DFT results

La-Mg-Pt-Sn compound LaMg$_{2}$PtSn in I4mm, #107 by r2SCAN -> quadrupole coupling size (Mg) 4.41 MHz, highest NQR line (Mg) 1.24 MHz, field gradient Vzz (Sn) 8.60 ×10²¹ V/m², field gradient's asymmetry (Sn) 0.00
Na$_{2}$In$_{2}$B$_{2}$P$_{4}$O$_{16}$(OH)$_{2}$ in P2$_{1}$/c, #14 by r2SCAN -> quadrupole coupling size (In) 21.3 MHz, highest NQR line (In) 3.25 MHz, field gradient Vzz (H) 4.07 ×10²¹ V/m², field gradient's asymmetry (H) 0.12, quadrupole coupling size (H) 0.281 MHz, highest NQR line (H) 0.219 MHz